Computed values

gas-phase reaction of dicarbonyl(cyclopentadienyl)ethylruthenium with HBr to form Ru(C$_2$H$_5$)Br(CO)$_2$ and cyclopentadiene by PW6B95-D3(BJ)//ωB97X-D3(BJ) (remark: the same calculation in ωB97M-V missed its lab check on activation energies) -> activation enthalpy at 298 K relative to the separated reactants on the singlet surface 112.7 kJ mol⁻¹
WOF$_4$ + CH$_3$CH$_2$OH → WO(CH$_3$CH$_2$O)F$_3$ + HF (gas-phase protonolysis) by PW6B95-D3(BJ)//ωB97X-D3(BJ) (remark: the same calculation in ωB97M-V missed its lab check on activation energies) -> activation enthalpy at 298 K relative to the separated reactants on the singlet surface -3.5 kJ mol⁻¹
gas-phase ligand exchange Ti(N(CH3)2)3Cp + Al(CH3)3 → Ti(N(CH3)2)2(CH3)Cp + Al(N(CH3)2)(CH3)2 by PW6B95-D3(BJ)//ωB97X-D3(BJ) (remark: not checked against measurements; the saddle lies below the separated products) -> activation enthalpy at 298 K relative to the separated reactants on the singlet surface -18.8 kJ mol⁻¹
WOCl$_3$F + HF → WOCl$_2$F$_2$ + HCl (gas-phase protonolysis) by PBE0-D3(BJ)//ωB97X-D3(BJ) (remark: the same calculation in ωB97M-V missed its lab check on activation energies) -> activation enthalpy at 298 K relative to the separated reactants on the singlet surface 19.8 kJ mol⁻¹